DFT results

## neutral V atom interacting with a neutral Xe atom in vacuum, lowest state found, positive when the dipole vector (− to +) points toward Xe
scalar-relativistic r2SCAN results
dipole moment function μ(R) at R = 2.2 Å: 1.17 D
dipole moment function μ(R) at R = 2.4 Å: 1.78 D
dipole moment function μ(R) at R = 2.6 Å: 2.04 D
dipole moment function μ(R) at R = 2.8 Å: 1.99 D
dipole moment function μ(R) at R = 3 Å: 1.76 D

## gaseous Zn(hmds)2, from the crystal with space group P21/c, 4 formula units per primitive cell
rev-vdW-DF2 results
permanent dipole moment: 0.02 D
lowest harmonic vibrational frequency: 7 cm^-1
average Zn-N bond distance: 1.822 Å

## gaseous TiI, name: titanium monoiodide
ωB97M-V without VV10//ωB97X-D3(BJ) results
permanent dipole moment: 4.91 D

## neutral He atom interacting with a neutral Cl atom in vacuum, lowest state found, positive when the dipole vector (− to +) points toward Cl
scalar-relativistic r2SCAN results
dipole moment function μ(R) at R = 0.25 Å: 1.09 D
dipole moment function μ(R) at R = 0.3 Å: 0.12 D
dipole moment function μ(R) at R = 0.35 Å: 0.18 D
dipole moment function μ(R) at R = 0.4 Å: 0.41 D
dipole moment function μ(R) at R = 0.45 Å: 0.65 D
dipole moment function μ(R) at R = 0.5 Å: 0.86 D

## gaseous AlMe3(OH2)
PBE0-D3(BJ) results
permanent dipole moment: 3.90 D
ε<sub>HOMO</sub>: -6.91 eV
calculated frontier orbital energy gap: 5.93 eV
zero-point vibrational energy: 344.1 kJ mol⁻¹
S°_298: 412 J/(mol K)
harmonic wavenumber of the most intense infrared absorption: 435 cm^-1

## gaseous RuO(SiH2F)F3
ωB97X-D3(BJ) results
remark: a species has a lower, rearranged form
total dipole moment: 4.53 D

## gaseous AsH2Cl, name: chloroarsine
ωB97M-V without VV10//ωB97X-D3(BJ) results
permanent dipole moment: 2.00 D

## gaseous Zn(NMe2)2
PBE0-D3(BJ) results
permanent dipole moment: 0.02 D
ε<sub>HOMO</sub>: -5.71 eV
calculated frontier orbital energy gap: 5.30 eV
zero-point vibrational energy: 426.5 kJ mol⁻¹
S°_298: 416 J/(mol K)
harmonic wavenumber of the most intense infrared absorption: 2952 cm^-1